DFT results

Q: What does DFT-r2SCAN give for LaPd2Al [#62]?
A: The g(EF) is 0.47 per eV per atom.

Task: estimate the DFT-r2SCAN result for MnNiIrGa [#119].
Answer: g(EF) 0.20 per eV per atom

Q: What does DFT-r2SCAN give for Hf2TaRu5Si2 [P4/mbm]?
A: The g(EF) is 0.35 per eV per atom.

Task: estimate the DFT-r2SCAN result for Sc4P3S [#221].
Answer: g(EF) 0.22 per eV per atom

Q: What does DFT-r2SCAN give for Rh3As2 [#11]?
A: The g(EF) is 0.40 per eV per atom.

Task: estimate the r2SCAN+rVV10 result for YCu2Sb2O4S2 [#139].
Answer: g(EF) 0.23 per eV per atom

Task: estimate the DFT-r2SCAN result for ScHf2Al3 [#74].
Answer: g(EF) 0.69 per eV per atom

Task: estimate the DFT-r2SCAN result for Hf3RuZn2 [P4/mmm].
Answer: g(EF) 0.22 per eV per atom

Q: What does DFT-r2SCAN give for Sc3NbCo8 [#160]?
A: The g(EF) is 0.93 per eV per atom.

Task: estimate the DFT-r2SCAN result for Ni2CuZn8 [C2/m].
Answer: g(EF) 0.31 per eV per atom

Task: estimate the DFT-r2SCAN result for Na2CuSe2 [#36].
Answer: g(EF) 0.71 per eV per atom

Q: What does DFT-r2SCAN give for FeNi2PdPt [P21/m]?
A: The g(EF) is 0.86 per eV per atom.